Simulation summary

The reaction Al* + 3 HCl(g) + 2 NH3(g) → Al vacancy holding 3 H + AlCl3(NH3)2(g) at a top Al atom (originally bonded to 3 O) on bare alpha-Al₂O₃(0001) (cell area 1.37 nm²) was studied in HSE06-D3(BJ)//r2SCAN+rVV10 (remark: not checked against measurements), where its energy of the overall reaction per atom removed equals -3.85 eV.

Within RPBE//r2SCAN+rVV10, the etch reaction LaF3(s) + 2 H2(g) → LaH2F(g) + 2 HF(g) of solid LaF₃ in P-3c1 (remark: only r2SCAN+rVV10 has a lab check's verdict) is found to have an energy of the overall reaction per atom removed of 7.24 eV.

Within HSE06-D3(BJ)//r2SCAN+rVV10, the reaction Cd* + 2 F* + CH4(g) → Cd vacancy + CdF(CH3)(g) + HF(g) at a top Cd atom (originally bonded to 7 F) on CdF₂(111) (cell area 1.50 nm²) (remark: r2SCAN+rVV10 missed its lab check on which materials etch) is found to have an energy of the overall reaction per atom removed of 4.57 eV.

The etch reaction AlF3(s) + CO(g) → AlF3(CO)(g) of bulk AlF3 in R-3c was studied in HSE06-D3(BJ)//r2SCAN+rVV10 (remark: only r2SCAN+rVV10 has a lab check's verdict), where its energy of the overall reaction per atom removed equals 2.45 eV.

The reaction Hf* + 4 Cl* + 4 H2(g) → Hf vacancy + HfH4(g) + 4 HCl(g) at a top Hf atom (originally bonded to 4 O and 3 Cl) on chlorinated monoclinic HfO₂(1̄11) surface at a Cl coverage of 9.2 nm⁻² (cell area 1.31 nm²) was studied in RPBE//r2SCAN+rVV10 (remark: r2SCAN+rVV10 missed its lab check on which materials etch; includes the strain of a crowded layer; may include a rearrangement of the surface), where its energy of the overall reaction per atom removed equals 5.60 eV.

Within RPBE//r2SCAN+rVV10, the reaction Y* + 3 F* + Hacac(g) → Y vacancy + YF2(acac)(g) + HF(g) at a top Y atom (originally bonded to 8 F) on YF₃(010) (cell area 1.66 nm²) (remark: r2SCAN+rVV10 missed its lab check on which materials etch) is found to have an energy of the overall reaction per atom removed of 2.90 eV.

Within ωB97M-V//r2SCAN+rVV10, the etch reaction MnCl2(s) + CH4(g) → MnCl(CH3)(g) + HCl(g) of bulk MnCl2 in R-3m (remark: only r2SCAN+rVV10 has a lab check's verdict) is found to have an energy of the overall reaction per atom removed of 4.52 eV.

The etch reaction CaO(s) + 2 H(Me2amd)(g) → Ca(Me2amd)2(g) + H2O(g) (Me2amd = N,N'-dimethylacetamidinate) of solid CaO in Fm-3m was studied in ωB97M-V//r2SCAN+rVV10 (remark: only r2SCAN+rVV10 has a lab check's verdict), where its energy of the overall reaction per atom removed equals 2.08 eV.